DFT results

DFT-LDA gives CsRbMg<sub>4</sub>Hg<sub>4</sub>As<sub>6</sub> (space group Fmmm, #69) (remark: doubtful: it includes the strain energy of another functional's geometry) an excess enthalpy over a mechanical mixture of Pmmm CsMg<sub>2</sub>Hg<sub>2</sub>As<sub>3</sub> and Pmmm RbMg<sub>2</sub>Hg<sub>2</sub>As<sub>3</sub> of 0.898 meV per atom.